First-principles data

According to r2SCAN, a Ga atom (neighbours O at 1.81, 1.85 and 1.88 Å; H at 1.60 Å; nearest metal Ga at 2.90 Å; 1.6 Å from the defect) at an O vacancy holding one H (charge +1; as H on metal; the missing O was bonded to 1 In, 2 Ga and 1 Zn; nearest metals Ga at 1.8 Å, Zn at 2.1 Å, In at 2.3 Å, Ga at 2.3 Å and Ga at 3.4 Å) in amorphous InGaZnO₄ (remark: such values missed their lab check; a learned potential made the glass) has a ⁷¹Ga quadrupolar coupling constant C_Q of 8.4 MHz and an EFG asymmetry parameter η of 0.42.